First-principles data

formula; space group; functional; result
trigonal Cl₆CsNpSr; P3̄1c, no. 163; r²SCAN+U; volume 39.8 Å3/atom
monoclinic Br₂F₂U; C2/m, no. 12; r²SCAN+rVV10; theoretical bandgap energy 0.94 eV
cubic InNiPdSc; F4̄3m, no. 216; r2SCAN meta-GGA; "minimum Ni–In interatomic distance 2.77 Å; minimum Sc–Ni interatomic distance 2.77 Å; minimum Sc–Pd interatomic distance 2.77 Å"
monoclinic BaNaNbSe₄; P2₁/m, no. 11; r²SCAN+rVV10; formation energy from the elements -1.42 eV/atom
rhombohedral Cl₉Cs₂KMn₃; R3m, no. 160; r²SCAN+U+rVV10; conduction-band effective mass 6.80 m₀
gamma-GeTe; Pnma, no. 62; r²SCAN+rVV10; "mean net atomic charge of Ge from Bader analysis 0.41 e; mean net atomic charge of Te from Bader analysis -0.41 e"
rhombohedral F₆GaRh; R3̄, no. 148; r2SCAN meta-GGA; "electric field gradient Vzz at Ga -0.56 ×10²¹ V/m²; Ga quadrupolar asymmetry parameter ηQ 0.00; magnitude of the Ga quadrupole coupling constant 2.31 MHz; highest-frequency Ga NQR line 1.16 MHz; electric field gradient Vzz at Rh -0.017 ×10²¹ V/m²; Rh quadrupolar asymmetry parameter ηQ 0.00"
monoclinic MnSb₂Zr; C2/m, no. 12; r2SCAN meta-GGA; "Zr 4d contribution to N(EF) in states per eV per Zr atom 0.55; Mn 3d contribution to N(EF) in states per eV per Mn atom 0.31; Sb 5s contribution to N(EF) in states per eV per Sb atom 0.017; Sb 5p contribution to N(EF) in states per eV per Sb atom 0.27"
cubic Fr₂NaCmI₆; Fm3̄m, no. 225; r²SCAN+rVV10; "per-atom curium 6d orbital population (occupied states) 1.9; per-atom curium 5f orbital population (occupied states) 7.2; centre of the filled Cm 5f band with respect to the valence band maximum -2.41 eV; occupation n_5p per I atom 5.5; occupied I 5p band center relative to the valence band maximum -1.13 eV"
tetragonal GaIr₂Zr; I4/mmm, no. 139; r2SCAN meta-GGA; "interband ε2 at 0.5 eV 1.6; interband ε2 at 0.75 eV 3.5; interband ε2 at 1 eV 4.7; interband ε2 at 1.25 eV 8.2; interband ε2 at 1.5 eV 11; interband ε2 at 2 eV 15"
K2Tl2S3; C2/m; r²SCAN+SOC; "spin-orbit-induced spin splitting in the valence band 0.00 meV; k-linear spin-splitting coefficient of the valence band 0.00 eV Å; conduction band spin-splitting energy 0.00 meV; k-linear conduction-band spin-splitting coefficient 0.00 eV Å"
rhombohedral Cu₂S; R3̄m, no. 166; r2SCAN meta-GGA; "conduction-band effective mass parallel to the ab plane 0.32 m₀; me*[001] 0.23 m₀"